First-principles data

compound; space group; functional; formation energy [eV atom⁻¹]
L12 Fe3Pt; Pm-3m; LAK; -0.20
BaI4O12Pd; No. 1; HSEsol; -0.69